Calculated properties

Formula  System  Theory  Remark  Result
bare tungsten(110)  reaction [C4H9S]* + ZrCl4 → Cl* + [C4H9S]ZrCl3 at a full inhibitor layer of butanethiol (bound by BuSH → C4H9S* + ½ H2; 6.1 per nm²), 1.48 nm² cell  rev-vdW-DF2//r²SCAN+rVV10  not checked against measurements; the top may be a constrained point on the way into the layer  transition-state energy referenced to the reactants at infinite separation 3.73 eV
methylated a-SiO2 (SiOCH model) with 2.8 Si-CH3 and 1.4 OH per nm²  reaction O-[C3H9Si]* + Ni(dmap)2 → O-Ni(dmap)* + [C3H9Si]dmap (Ni(dmap)2 = bis(1-dimethylamino-2-propoxo)nickel) at a full inhibitor layer of (dimethylamino)trimethylsilane (bound by SiMe3(NMe2) + H* → SiC3H9* + C2H7N; 0.7 per nm²), 1.45 nm² cell  rev-vdW-DF2//r²SCAN+rVV10  not checked against measurements; an unconfirmed saddle; one patch of a glass that a learned potential made; the slab may have a lower form  transition-state energy referenced to the reactants at infinite separation 1.53 eV; activation barrier from the adsorbed state 2.31 eV
bare copper(111)  reaction Hf(NMe2)4 → Hf(NMe2)3* + NMe2* (Hf(NMe2)4 = tetrakis(dimethylamido)hafnium) at a full inhibitor layer of butyltrihydroxysilane (bound by Si(nBu)(OH)3 → SiC4H11O3* + ½ H2; 5.4 per nm²), less one molecule per cell,, 1.48 nm² cell  r²SCAN+rVV10  not checked against measurements; a surface atom is drawn up, over an unknown barrier; from a constrained structure, not a true saddle; the inhibitors move aside, over an unknown barrier; the reference layer relaxed to a lower form  transition-state energy referenced to the reactants at infinite separation 3.60 eV; activation barrier from the adsorbed state 4.24 eV
Mo(110) surface covered by half a monolayer of oxygen on triply coordinated sites in a (2×1) pattern  reaction [C6H6N]* + MoO2Cl2 → Cl* + [C6H6N]MoO2Cl at a full inhibitor layer of aniline (bound by aniline → C6H6N* + ½ H2; 3.9 per nm²), less one molecule per cell,, 1.82 nm² cell  r²SCAN+rVV10  not checked against measurements; a lower path may exist; the top may be a constrained point on the way into the layer  transition-state energy referenced to the reactants at infinite separation -0.32 eV
bare cobalt(0001)  reaction Ru(EtCp)(dmpd) → C14H19Ru* + H* (by C-H scission; Ru(EtCp)(dmpd) = (2,4-dimethylpentadienyl)(ethylcyclopentadienyl)ruthenium), 0.84 nm² cell  optB88-vdW//r²SCAN+rVV10  r2SCAN+rVV10 missed its lab check on barriers; crowded by its periodic images; the saddle may be that of another motion  transition-state energy referenced to the reactants at infinite separation -0.60 eV
a-HfO2 slab with 6.7 surface OH per nm²  reaction [C4H10O3Si]H* + Hf(NMe2)4 → [C4H10O3Si]Hf(NMe2)3* + HNMe2 (Hf(NMe2)4 = tetrakis(dimethylamido)hafnium) at a full inhibitor layer of butyltrihydroxysilane (bound by Si(nBu)(OH)3 + OH* → SiC4H11O3* + H2O; 4.2 per nm²), 1.19 nm² cell  ωB97M-V//r²SCAN+rVV10  not checked against measurements; one patch of a glass that a learned potential made; the reference layer relaxed to a lower form  transition-state energy referenced to the reactants at infinite separation -0.62 eV; activation barrier from the adsorbed state 0.21 eV; reaction energy from the separated reactants to the adsorbed products -1.62 eV; ΔE_rxn (separated reactants → separated products) -1.19 eV
TiN(100) (clean surface)  reaction [C6H5O]* + MoCl5 → Cl* + [C6H5O]MoCl4 at a full inhibitor layer of phenol (bound by phenol → C6H5O* + ½ H2; 5.6 per nm²), less one molecule per cell,, 1.78 nm² cell  r²SCAN+rVV10  not checked against measurements; from a constrained structure, not a true saddle; the top may be a constrained point on the way into the layer  transition-state energy referenced to the reactants at infinite separation -0.17 eV
bare ruthenium(10-10)  reaction Hf(NMe2)4 → C8H23HfN4* + H* (by C-H scission; Hf(NMe2)4 = tetrakis(dimethylamido)hafnium) at a full inhibitor layer of aniline (bound by aniline → C6H6N* + ½ H2; 3.3 per nm²), 0.92 nm² cell  optB88-vdW//r²SCAN+rVV10  not checked against measurements; an unconfirmed saddle; its electronic state is in doubt; r2SCAN+rVV10's magnetism here may be an artefact; the inhibitors move aside, over an unknown barrier  transition-state energy referenced to the reactants at infinite separation 0.72 eV; transition-state energy difference between the inhibited and uninhibited surfaces (inhibited − uninhibited, each at its best site) 4.53 eV
amorphous WO3 with 4.1 OH per nm² (a model of tungsten's native oxide)  reaction MoCl5 → MoCl4* + Cl* at a full inhibitor layer of 3-hexyne (bound by hexyne + H* → C6H11*; 2.7 per nm²), less one molecule per cell,, 1.46 nm² cell  optB88-vdW//r²SCAN+rVV10  not checked against measurements; one patch of a glass that a learned potential made  transition-state energy referenced to the reactants at infinite separation -0.19 eV; activation barrier from the adsorbed state 0.86 eV; transition-state energy difference between the inhibited and uninhibited surfaces (inhibited − uninhibited, each at its best site) 0.63 eV; reaction energy from the separated reactants to the adsorbed products -1.17 eV
Si(100)-2×1 fully covered by H–Si–Si–OH dimers with the same orientation along the row  reaction O-[C3H9Si]* + HfCl4 → O-HfCl3* + [C3H9Si]Cl at a full inhibitor layer of (dimethylamino)trimethylsilane (bound by SiMe3(NMe2) + H* → SiC3H9* + C2H7N; 3.4 per nm²), less one molecule per cell,, 1.18 nm² cell  r²SCAN+rVV10  not checked against measurements  transition-state energy referenced to the reactants at infinite separation 1.15 eV; activation barrier from the adsorbed state 2.14 eV; reaction energy from the separated reactants to the adsorbed products -0.93 eV; ΔE_rxn (separated reactants → separated products) -0.60 eV
a-Al2O3 slab with 7.2 surface OH per nm²  reaction WOCl4 → WOCl3* + Cl* at a full inhibitor layer of aniline (bound by aniline + OH* → C6H6N* + H2O; 4.5 per nm²), less one molecule per cell,, 1.11 nm² cell  HSE06-D3(BJ)//r²SCAN+rVV10  not checked against measurements; from a constrained structure, not a true saddle; one patch of a glass that a learned potential made; the slab has a lower form  transition-state energy referenced to the reactants at infinite separation 1.15 eV; transition-state energy difference between the inhibited and uninhibited surfaces (inhibited − uninhibited, each at its best site) 2.50 eV
hydroxylated hexagonal La2O3(0001) slab with a surface OH concentration of 10.0 nm⁻²  reaction MoO2Cl2 → MoO2Cl* + Cl* at a full inhibitor layer of butanethiol (bound by BuSH + OH* → C4H9S* + H2O; 5.8 per nm²), 1.20 nm² cell  rev-vdW-DF2//r²SCAN+rVV10  not checked against measurements; from a constrained structure, not a true saddle; the slab has a lower form; the surface has many forms, and lower ones may exist  transition-state energy referenced to the reactants at infinite separation 1.47 eV; activation barrier from the adsorbed state 1.72 eV; transition-state energy difference between the inhibited and uninhibited surfaces (inhibited − uninhibited, each at its best site) 4.14 eV
bare cubic TaN(100), distorted  reaction MoO2Cl2 → MoO2Cl* + Cl* at a full inhibitor layer of pyridine (bound by pyridine → C5H4N* + ½ H2; 5.2 per nm²), 1.54 nm² cell  optB88-vdW//r²SCAN+rVV10  not checked against measurements; the ideal slab's distortion is peculiar to this cell; the reference layer relaxed to a lower form  transition-state energy referenced to the reactants at infinite separation 1.66 eV; transition-state energy difference between the inhibited and uninhibited surfaces (inhibited − uninhibited, each at its best site) 6.73 eV; reaction energy from the separated reactants to the adsorbed products 0.35 eV
bare CoSi2(111), ending in a Si-Co-Si trilayer  reaction HfCl4 → HfCl3* + Cl* at a full inhibitor layer of (dimethylamino)trimethylsilane (bound by SiMe3(NMe2) → SiC5H14N* + H*; 2.7 per nm²), 1.10 nm² cell  optB88-vdW//r²SCAN+rVV10  not checked against measurements; a surface atom is drawn up, over an unknown barrier; the top may be a constrained point on the way into the layer  transition-state energy referenced to the reactants at infinite separation 1.20 eV; transition-state energy difference between the inhibited and uninhibited surfaces (inhibited − uninhibited, each at its best site) 2.03 eV
bare rhodium(111)  reaction Ru(tmm)(CO)3 → C7H5O3Ru* + H* (by C-H scission; Ru(tmm)(CO)3 = tricarbonyl(trimethylenemethane)ruthenium) at a full inhibitor layer of aniline (bound by aniline → C6H6N* + ½ H2; 3.0 per nm²), less one molecule per cell,, 0.99 nm² cell  r²SCAN+rVV10  not checked against measurements; r2SCAN+rVV10's magnetism here may be an artefact  transition-state energy referenced to the reactants at infinite separation -0.16 eV; activation barrier from the adsorbed state 0.67 eV; transition-state energy difference between the inhibited and uninhibited surfaces (inhibited − uninhibited, each at its best site) 3.36 eV; reaction energy from the separated reactants to the adsorbed products -0.83 eV
Si0.5Ge0.5(100):OH,H with OH on Si and H on Ge in each dimer, alternating sides along the row  reaction O-[C3H9Si]* + Ru(EtCp)2 → O-Ru(EtCp)* + [C3H9Si]EtCp (Ru(EtCp)2 = bis(ethylcyclopentadienyl)ruthenium) at a full inhibitor layer of (dimethylamino)trimethylsilane (bound by SiMe3(NMe2) + H* → SiC3H9* + C2H7N; 3.3 per nm²), less one molecule per cell,, 1.22 nm² cell  optB88-vdW//r²SCAN+rVV10  not checked against measurements; from a constrained structure, not a true saddle; one random arrangement of the alloy  transition-state energy referenced to the reactants at infinite separation 4.05 eV; activation barrier from the adsorbed state 5.28 eV
bare iridium(111)  reaction Hf(NMe2)4 → C8H23HfN4* + H* (by C-H scission; Hf(NMe2)4 = tetrakis(dimethylamido)hafnium) at a full inhibitor layer of (dimethylamino)trimethylsilane (bound by SiMe3(NMe2) → SiC5H14N* + ½ H2; 1.9 per nm²), less one molecule per cell,, 1.59 nm² cell  rev-vdW-DF2//r²SCAN+rVV10  not checked against measurements  transition-state energy referenced to the reactants at infinite separation -1.52 eV; activation barrier from the adsorbed state 0.82 eV; transition-state energy difference between the inhibited and uninhibited surfaces (inhibited − uninhibited, each at its best site) 1.06 eV; reaction energy from the separated reactants to the adsorbed products -2.13 eV
disordered RuO2 layer on Ru(0001), with 3.8 OH per nm² (a model of ruthenium's native oxide)  reaction Ru(EtCp)2 → C14H17Ru* + H* (by C-H scission, on the surface's metal atoms; Ru(EtCp)2 = bis(ethylcyclopentadienyl)ruthenium) at a full inhibitor layer of aniline (bound by aniline + OH* → C6H6N* + H2O; 3.8 per nm²), less one molecule per cell,, 1.57 nm² cell  rev-vdW-DF2//r²SCAN+rVV10  not checked against measurements; its electronic state is in doubt; one patch of a glass that a learned potential made; other bonds change too; the inhibitors move aside, over an unknown barrier  transition-state energy referenced to the reactants at infinite separation 0.10 eV; activation barrier from the adsorbed state 1.22 eV; transition-state energy difference between the inhibited and uninhibited surfaces (inhibited − uninhibited, each at its best site) 0.30 eV; reaction energy from the separated reactants to the adsorbed products -0.44 eV
wurtzite CoO(0001) with 5.7 bridging OH per nm² (a model of cobalt's native oxide)  reaction HfCl4 → HfCl3* + Cl* at a full inhibitor layer of 3-hexyne (bound by hexyne + H* → C6H11*; 2.8 per nm²), 1.40 nm² cell  optB88-vdW//r²SCAN+rVV10  not checked against measurements; the top may be a constrained point on the way into the layer; the top of the way in, as none of the reaction's own was located; this method nearly closes the oxide's gap  transition-state energy referenced to the reactants at infinite separation 0.07 eV; transition-state energy difference between the inhibited and uninhibited surfaces (inhibited − uninhibited, each at its best site) 2.62 eV
wurtzite-phase ZnO(0001) hydroxylated to a coverage of 5.6 bridge-bonded OH per nm²  reaction MoO2Cl2 → MoO2Cl* + Cl* at a full inhibitor layer of (dimethylamino)trimethylsilane (bound by SiMe3(NMe2) + H* → SiC3H9* + C2H7N; 2.8 per nm²), 1.44 nm² cell  optB88-vdW//r²SCAN+rVV10  not checked against measurements; the polar slab has an unscreened field; the top may be a constrained point on the way into the layer  transition-state energy referenced to the reactants at infinite separation 0.40 eV; transition-state energy difference between the inhibited and uninhibited surfaces (inhibited − uninhibited, each at its best site) 3.53 eV
bare platinum(111)  reaction [C4H7O]* + Ru(tmm)(CO)3 → [C4H7O]Ru(tmm)(CO)2* + CO (Ru(tmm)(CO)3 = tricarbonyl(trimethylenemethane)ruthenium) at a full inhibitor layer of butanal (bound by butanal → C4H7O* + ½ H2; 5.4 per nm²), 1.67 nm² cell  rev-vdW-DF2//r²SCAN+rVV10  not checked against measurements; from a constrained structure, not a true saddle; the reference layer relaxed to a lower form  transition-state energy referenced to the reactants at infinite separation 4.24 eV; activation barrier from the adsorbed state 4.58 eV
bare Ta(110)  reaction MoF6 → MoF4* + F* + F* (in which further bonds part too), 1.23 nm² cell  rev-vdW-DF2//r²SCAN+rVV10  r2SCAN+rVV10 missed its lab check on barriers; a higher saddle may lie on the way; a lower path may exist; from a constrained structure, not a true saddle; its electronic state is in doubt; other bonds change too; the path was followed in a higher electronic state  transition-state energy referenced to the reactants at infinite separation -3.13 eV
amorphous MoO3 with an OH density of 4.1 nm⁻², as a model of native Mo oxide  reaction O-[C6H11]* + Ru(EtCp)2 → O-Ru(EtCp)* + [C6H11]EtCp (Ru(EtCp)2 = bis(ethylcyclopentadienyl)ruthenium) at a full inhibitor layer of 3-hexyne (bound by hexyne + H* → C6H11*; 2.7 per nm²), less one molecule per cell,, 1.46 nm² cell  r²SCAN+rVV10  not checked against measurements; one patch of a glass that a learned potential made  transition-state energy referenced to the reactants at infinite separation 2.71 eV; activation barrier from the adsorbed state 3.51 eV; reaction energy from the separated reactants to the adsorbed products 1.25 eV; ΔE_rxn (separated reactants → separated products) 0.77 eV
amorphous Si3N4 with 4.3 NH2 and 4.3 NH per nm²  reaction C11H19O2* + H2O → Hthd + OH* at a full inhibitor layer of 2,2,6,6-tetramethyl-3,5-heptanedione (enol) (bound by Hthd + NH2* → C11H19O2* + NH3; 1.7 per nm²), 1.16 nm² cell  optB88-vdW//r²SCAN+rVV10  r2SCAN+rVV10 missed its lab check on layers' densities and losses; its edge-sharing tetrahedra may be unusually reactive; one patch of a glass that a learned potential made; the slab has a lower form  transition-state energy referenced to the reactants at infinite separation 0.59 eV; ΔE_rxn (separated reactants → separated products) 0.46 eV